First-principles data

r²SCAN predicts that the (0001) surface of CaBi2O6 (P-31m) has an IP of 6.31 eV. HSE06 gives Zn2TiGeN4 (I-4) a calculated energy gap of 3.99 eV.